Simulation summary

1. monoclinic HfO2 (space group P21/c), vanadium (V, which isn't a vacancy) on Hf's site, net spin 2 μB at charge -1 and 3 μB at charge -2: r2SCAN (remark: the host also self-traps holes; from an extrapolated curve; such barriers missed their lab check, and real ones can be far lower) Marcus barrier for hole capture in charge state -2 2.21 eV
2. beta-Si3N4 (space group P63/m), Os on Si's site, net spin 1 μB at charge -1 and 0 μB at charge -2, in a metastable form at charge -1: HISS (remark: one charge is never the lowest (negative U); the spin is unsure; such barriers missed their lab check, and real ones can be far lower) Marcus barrier for hole capture in charge state -2 0.71 eV
3. α-gallium(III) nitride, Sb dopant on a N site, total magnetic moment 2 μB for q = +2 and 1 μB for q = +1: DD-r²SCAN (remark: the spin is unsure; such barriers missed their lab check, and real ones can be far lower) Marcus barrier for hole capture in charge state +1 0.03 eV
4. diamond cubic Si (space group Fd-3m), Sb on Si's site next to a vacancy of Si, net spin 1 μB at charge 0 and 0 μB at charge -1, in a metastable form at charge 0: DD-r²SCAN (remark: the spin is unsure; may be a broken-symmetry spin state; it has rearranged away from the named sites; a lower electronic state was found; other motions may carry the capture; the carrier moves to other atoms on the way, and a lower barrier may exist; a real capture probably passes through an excited state; one vibration describes it poorly; such barriers missed their lab check, and real ones can be far lower) Marcus barrier for hole capture in charge state -1 0.11 eV